compound & symmetry & system & observed & method & remark & magnetic moment [μB/atom] \\
\hline
Mn2Pd8Ga & #12 & - & - & BEEF-vdW & not the ground state & 0.84 \\
Mn2GeAl & #123 & - & - & PBEsol+SOC & - & 0.63 \\
ZnMnF6 & #149 & - & ZnMnF6 (LiSbF6 type, R-3): saturation moment per atom = 0.359 μB (4.2 K, magnetization vs 1/H) & hybrid DFT (HSE06) & - & 0.38 \\
Sc2FeCo3 & #166 & +1.6% biaxial strain in the (0001) plane, other dimensions held & - & TASK & - & 0.85 \\
MnS2 & P-3m1 & +2.4% biaxial strain in the (0001) plane & - & rev-vdW-DF2 & - & 0.95 \\
MnFe4Ni3 & #25 & - & - & HSEsol & doubtful: the cell isn't fully relaxed & 2.39 \\
BaEu2Cu6Al3 & #12 & +1.2% biaxial strain in the (010) plane & - & hybrid DFT (HSE06) & - & 1.25 \\
MnSO4 & Cmcm & -3.6% biaxial strain in the (001) plane, other dimensions held & - & PBEsol+U & - & 0.83 \\
Sr2NiWO6 & #87 & -1% uniaxial strain along [001] & - & mBJ & - & 0.20 \\
NaMnO2 & #13 & - & - & DFT (PBEsol) & - & 0.00 \\
HgVS2 & #26 & spins alternating (100) planes & - & r2SCAN+D3(BJ) & - & 0.00 \\
Co5Au & #65 & - & - & DFT (r2SCAN) & - & 1.54 \\
CrMn2Pd & #225 & - & - & LDA (VWN) & doubtful & 1.11 \\
Ni7CuN2 & P4/mmm & - & - & MVS & - & 0.34 \\
HgIrF6 & #148 & - & - & optB86b-vdW & - & 0.13 \\
MnS & #186 & - & - & HSE12s & not the ground state & 2.50 \\